DFT results

interstitial H in amorphous Ga-Zn oxide (Ga:Zn = 1:5), 150-atom sample no. 2 by r2SCAN + transition-state theory (remark: a learned potential made the glass; not checked against measurements) => ratio of proton to deuteron diffusion coefficients at 100 °C 2.9, ratio of proton to deuteron diffusion coefficients at 200 °C 2.2